DFT results

BeO (P63mc), (0001) surface, wurtzite structure, 21.9 Å slab, with a stepped cut in a cell of 5.39 × 5.39 Å at 60°, on one of the slab's two faces, for the outermost Be atom by DFT-r2SCAN (remark: may depend on the slab's thickness) => Bader effective charge Q 1.72 e, closest Be-O contact 1.561 Å
cubic BN (111) surface (F4̄3m), step-cut slab, t = 18.8 Å, 2D cell parameters 5.11 Å, 5.11 Å and 60°, on one side, B at 0.14 Å inward of the atom nearest the vacuum by DFT-r2SCAN (remark: may depend on the slab's thickness; the slab has begun to turn into another phase) => Bader effective charge Q 2.27 e, closest B-N contact 1.485 Å